DFT results

When B on Ga's site next to Li on Ga's site in wurtzite GaN (P63mc) (charge -2, atom: B with 4 N at 1.55 to 1.71 Å, part of the defect) is calculated with r2SCAN ΔSCF (remark: such values missed their lab check, which had only other elements), the core-level B 1s binding-energy shift (relative to B on Ga's site at charge 0) is -1.00 eV, the initial-state part of the B 1s shift (relative to B on Ga's site at charge 0) is -1.03 eV and the final-state (screening) part of the B 1s shift (relative to B on Ga's site at charge 0) is 0.03 eV.

We ran r2SCAN ΔSCF on r2SCAN+rVV10 geometries on a B atom (bonded to 3 Cl, and to N of the surface) of intact adsorbed BCl3 on amorphous Si3N4 slab with 4.3 F/nm² and 4.3 NH/nm² on its surface (at a coverage of 0.86/nm²) (remark: not checked against measurements; one small patch, and a learned potential made the glass; the surface is metastable, as it has a lower form) and found that its core-level B 1s binding-energy shift (relative to B bonded to 3 Cl in gaseous BCl3) is -2.81 eV, its initial-state part of the B 1s shift (relative to B bonded to 3 Cl in gaseous BCl3) is -1.45 eV and its final-state (screening) part of the B 1s shift (relative to B bonded to 3 Cl in gaseous BCl3) is -1.36 eV.

When a B atom (bonded to 3 F, and to As of the surface) of intact adsorbed BF3 on bare GaAs(110) surface (at a coverage of 0.74/nm²) is calculated with r2SCAN ΔSCF on r2SCAN+rVV10 geometries (remark: not checked against measurements), the core-level B 1s binding-energy shift (relative to B bonded to 3 F in gaseous BF3) is -4.73 eV, the initial-state part of the B 1s shift (relative to B bonded to 3 F in gaseous BF3) is -0.70 eV and the final-state (screening) part of the B 1s shift (relative to B bonded to 3 F in gaseous BF3) is -4.03 eV.

We ran HSE06 ΔSCF on r2SCAN geometries on Si on the B site paired with Si on the B site in zinc blende boron nitride (charge 0, atom: B with 4 N at 1.57 to 1.58 Å, 2.4 Å from the defect) (remark: such values missed their lab check, which had only other elements) and found that its core-level B 1s binding-energy shift (relative to the perfect crystal) is 0.23 eV.

When a substitutional B dopant paired with a substitutional S dopant in cubic diamond (carbon) (charge -1, atom: B with 3 C at 1.55 to 1.57 Å and 1 S at 1.75 Å, part of the defect) is calculated with r2SCAN ΔSCF (remark: such values missed their lab check, which had only other elements; one k-point can split like atoms by about 0.3 eV), the core-level B 1s binding-energy shift (relative to B on C's site at charge -1) is 0.79 eV, the initial-state part of the B 1s shift (relative to B on C's site at charge -1) is 0.88 eV and the final-state (screening) part of the B 1s shift (relative to B on C's site at charge -1) is -0.09 eV.